First-principles data

compound, space group, case, theory, remark, result
Si2ON2, Cmc21, Sr on Si's site, DD-RSH-CAM, the host's gap may be too wide, transition level above valence band (+3/+2) 1.05 eV; transition level below conduction band (+3/+2) 7.05 eV
3C-carborundum, F4̄3m, "Mn dopant on a Si site (Mn_Si), lowest-energy configuration for each charge state", DD-r2SCAN, not checked against measurements, transition level above valence band (+1/0) 1.33 eV; pressure coefficient of the transition level's height above the valence band (+1/0) 12 meV/GPa; pressure coefficient of the transition level's depth below the conduction band (+1/0) -13 meV/GPa
Bi on Mo's site in free-standing monolayer 2H-MoS2, -, -, dielectric-dependent range-separated hybrid r2SCAN, such values missed their lab check, transition level above valence band (+1/0) 0.56 eV; transition level below conduction band (+1/0) 2.20 eV; transition level relative to the vacuum level (+1/0) -6.10 eV; transition level above valence band (0/-1) 1.44 eV; transition level below conduction band (0/-1) 1.32 eV; transition level relative to the vacuum level (0/-1) -5.22 eV
Al7BN8, Cm, "zinc on the boron site, ordered alloy", r2SCAN with HSE06 band edges + a polaron self-interaction correction, may be too deep; the host's gap may be too narrow; this method missed its lab check, transition level above valence band (0/-1) 0.95 eV; transition level below conduction band (0/-1) 4.13 eV
beta-trisilicon tetranitride, -, "vacancy-Mg pair (V_N–Mg_Si), lowest-energy configuration for each charge state", DD-r2SCAN, not checked against measurements, transition level above valence band (+1/-1) 1.81 eV; pressure coefficient of the transition level's height above the valence band (+1/-1) -23 meV/GPa; pressure coefficient of the transition level's depth below the conduction band (+1/-1) 37 meV/GPa
wurtzite AlN, P63mc, "N on Al's site, net spin 1 μB at charge +3 and 0 μB at charge +2, in a metastable form at charge +2", DFT-r2SCAN, one charge would lose its carrier to a band; this method missed its lab check, transition level above valence band (+3/+2) -0.39 eV; transition level below conduction band (+3/+2) 5.29 eV
MgO, Fm-3m, "P on O's site, net spin 0 μB at charge +5 and 1 μB at charge +4", DD-r2SCAN, it has rearranged away from the named sites; one charge is never the lowest (negative U); an unsure charge correction, transition level above valence band (+5/+4) 3.16 eV; transition level below conduction band (+5/+4) 5.46 eV
carbon, Fd3̄m, Pd on a lattice site (Pd_C), DFT-HSE06, less sure for a partly filled d or f shell; a charge may not be stable; the host's gap may be too narrow, transition level above valence band (-1/-2) 5.16 eV; transition level below conduction band (-1/-2) 0.14 eV
monoclinic HfO2, P21/c, "Nb on Hf's site next to a vacancy of O, on the O site with 4 Hf neighbours at a mean 2.20 Å, net spin 1 μB at charge -2 and 2 μB at charge -3, in a metastable form at charge -3", DFT-r2SCAN, one charge would lose its carrier to a band; this method missed its lab check, transition level above valence band (-2/-3) 4.84 eV; transition level below conduction band (-2/-3) -0.26 eV
F substitutional at the S site of freestanding single-layer 1T-PtS₂, -, -, DFT-HSE06, such values missed their lab check, transition level above valence band (+1/0) 1.18 eV; transition level below conduction band (+1/0) 1.51 eV; transition level relative to the vacuum level (+1/0) -5.84 eV; transition level above valence band (0/-1) 2.28 eV; transition level below conduction band (0/-1) 0.41 eV; transition level relative to the vacuum level (0/-1) -4.74 eV
wurtzite ZnO, P63mc, "vacancy of O next to interstitial H, net spin 1 μB at charge +2 and 0 μB at charge +1, in a metastable form at charge +1", HISS, one charge is never the lowest (negative U); the pair isn't bound at some charges; this method missed its lab check, transition level above valence band (+2/+1) 1.49 eV; transition level below conduction band (+2/+1) 1.98 eV
Cr_W–H_ad defect pair in a free-standing trigonal-prismatic (2H) WSe₂ monolayer, -, -, dielectric-dependent range-separated hybrid r2SCAN, the same atoms are lower as another defect; such values missed their lab check, transition level above valence band (+1/0) 0.21 eV; transition level below conduction band (+1/0) 2.37 eV; transition level relative to the vacuum level (+1/0) -5.56 eV; transition level above valence band (0/-1) 1.77 eV; transition level below conduction band (0/-1) 0.81 eV; transition level relative to the vacuum level (0/-1) -4.00 eV
low quartz (silicon dioxide), -, "vacancy-P pair (V_O–P_Si), spin magnetic moments of 0 and 1 μB in charge states +3 and +2, respectively, metastable in charge state +2", HISS, it has rearranged away from the named sites; the pair isn't bound at some charges; an unsure charge correction; this method missed its lab check, transition level above valence band (+3/+2) 3.91 eV; transition level below conduction band (+3/+2) 5.06 eV
N on O's site in amorphous In-Ga oxide (In:Ga = 2:1), -, "at an O site originally bonded to Ga at 1.83 Å, In at 2.03 Å, In at 2.11 Å", DFT-r2SCAN, "a learned potential made the glass; not checked against measurements, and a related check on crystals missed; one site in one model", transition level above valence band (+1/-1) 1.16 eV
orthorhombic antimony(III) selenide, Pnma, "C dopant on a Sb site (C_Sb), 4c site, 5-fold coordinated by selenium, average site–Se distance 2.84 Å", r2SCAN+rVV10 with HSE06 band edges, this method missed its lab check, transition level above valence band (+1/0) 0.96 eV; transition level below conduction band (+1/0) 0.45 eV; transition level above valence band (0/-1) 1.27 eV; transition level below conduction band (0/-1) 0.14 eV
ceria (cerium(IV) oxide), Fm3̄m, Si dopant on a Ce site (Si_Ce), DD-RSH-CAM, r2SCAN misplaces the host's 4f levels, transition level above valence band (+4/+3) 1.35 eV; transition level below conduction band (+4/+3) 3.78 eV; transition level above valence band (+3/0) 1.81 eV; transition level below conduction band (+3/0) 3.33 eV
arsenic(III) selenide, C2/m, Ta in an interstitial position (Taᵢ), DFT-HSE06, "a lower state may be missing; the guest may have taken a host atom's site; spin-orbit coupling matters here, and is left out; less sure for a partly filled d or f shell; this method missed its lab check", transition level above valence band (+3/-1) 0.79 eV; transition level below conduction band (+3/-1) 0.23 eV
Se interstitial embedded within the layer of free-standing single-layer Janus 2H-WSSe, -, -, rev-vdW-DF2, the same atoms are lower as another defect; such values missed their lab check, transition level above valence band (0/-1) 1.98 eV; transition level below conduction band (0/-1) -0.23 eV; transition level relative to the vacuum level (0/-1) -3.66 eV; transition level above valence band (-1/-2) 2.23 eV; transition level below conduction band (-1/-2) -0.49 eV; transition level relative to the vacuum level (-1/-2) -3.41 eV
"an extra Cu atom in hydrogenated amorphous silicon, with 10% H", -, mean over cells' lowest sites, DFT-r2SCAN, not checked against measurements; a learned potential made the glass; charge or spin leaves the guest in some cells, transition level above valence band (+1/0) 0.64 eV; transition level above valence band (0/-1) 0.79 eV
Fe_S in free-standing monolayer 2H-WS₂, -, -, dielectric-dependent range-separated hybrid r2SCAN, such values missed their lab check, transition level above valence band (+1/0) 1.17 eV; transition level below conduction band (+1/0) 1.75 eV; transition level relative to the vacuum level (+1/0) -5.26 eV; transition level above valence band (0/-1) 2.33 eV; transition level below conduction band (0/-1) 0.60 eV; transition level relative to the vacuum level (0/-1) -4.10 eV
rutile titania, -, Ag dopant on a Ti site (Ag_Ti), DFT-HSE06, less sure for a partly filled d or f shell; a charge may not be stable; the host's gap is unsure, transition level above valence band (+1/0) 0.63 eV; transition level below conduction band (+1/0) 2.77 eV; transition level above valence band (0/-1) 0.82 eV; transition level below conduction band (0/-1) 2.59 eV
Mg on Sn's site in free-standing monolayer 1T-SnS2, -, -, dielectric-dependent range-separated hybrid r2SCAN, such values missed their lab check, transition level above valence band (0/-2) 2.28 eV; transition level below conduction band (0/-2) 1.30 eV; transition level relative to the vacuum level (0/-2) -5.74 eV
monoclinic ZrO2, P21/c, "interstitial Zr, in its lowest form at each charge", DFT-HSE06, not checked against measurements, transition level above valence band (+3/+2) 3.65 eV; pressure coefficient of the transition level's height above the valence band (+3/+2) -21 meV/GPa; pressure coefficient of the transition level's depth below the conduction band (+3/+2) 17 meV/GPa
elemental silicon, -, "vacancy-Sb pair (V_Si–Sb_Si), net magnetization 0 μB (q = +1), 1 μB (q = 0)", DD-r2SCAN, the spin is unsure, transition level above valence band (+1/0) 0.16 eV; transition level below conduction band (+1/0) 0.99 eV
BN, F-43m, Ru on B's site, DFT-HSE06, less sure for a partly filled d or f shell; the host's gap may be too narrow, transition level above valence band (+1/0) 3.29 eV; transition level below conduction band (+1/0) 2.50 eV; transition level above valence band (0/-1) 4.46 eV; transition level below conduction band (0/-1) 1.33 eV; transition level above valence band (-1/-2) 5.40 eV; transition level below conduction band (-1/-2) 0.39 eV
wurtzite CdS, P63mc, Si on Cd's site, HSE06 + a hydrogenic model with r2SCAN's band mass, -, transition level above valence band (+2/+1) 2.11 eV; transition level below conduction band (+2/+1) 0.12 eV; transition level above valence band (+1/0) 2.20 eV; transition level below conduction band (+1/0) 0.03 eV
K_ad on free-standing ML InSe, -, -, rev-vdW-DF2, "a shallow level, mostly set by the cell's size; depends on the cell's size; such values missed their lab check", transition level above valence band (+1/0) 1.13 eV; transition level below conduction band (+1/0) 0.33 eV; transition level relative to the vacuum level (+1/0) -5.03 eV
an adatom of Sn on free-standing monolayer 1T-SnSe2, -, -, DFT-HSE06, depends on the cell's size; such values missed their lab check, transition level above valence band (+2/+1) 0.55 eV; transition level below conduction band (+2/+1) 0.97 eV; transition level relative to the vacuum level (+2/+1) -6.03 eV; transition level above valence band (+1/0) 1.03 eV; transition level below conduction band (+1/0) 0.50 eV; transition level relative to the vacuum level (+1/0) -5.55 eV
InGaZnO4, P2/m, "vacancy of Zn next to interstitial H, with its cations ordered, net spin 1 μB at charge +2 and 0 μB at charge +1", DD-r2SCAN, -, transition level above valence band (+2/+1) 0.94 eV; transition level below conduction band (+2/+1) 3.14 eV
PbZrO3, Pbam, "Cd on Pb's site, on the 4h site with 8 O neighbours at a mean 2.73 Å", DFT-HSE06, the host's gap is unsure, transition level above valence band (+2/0) 0.47 eV; transition level below conduction band (+2/0) 3.41 eV; transition level above valence band (0/-2) 3.11 eV; transition level below conduction band (0/-2) 0.77 eV
H substitutional at the Se site of freestanding single-layer 1T-ZrSe₂, -, -, r2SCAN+rVV10, "a shallow level, mostly set by the cell's size; depends on the cell's size; such values missed their lab check", transition level above valence band (+1/0) 0.68 eV; transition level below conduction band (+1/0) 0.16 eV; transition level relative to the vacuum level (+1/0) -5.31 eV
an extra Mo atom in phosphosilicate glass with one P to eight Si, -, mean over cells' lowest sites, HSE06 on r2SCAN geometries, not checked against measurements; the glass is a bond-switching model, transition level above valence band (+3/+2) 1.37 eV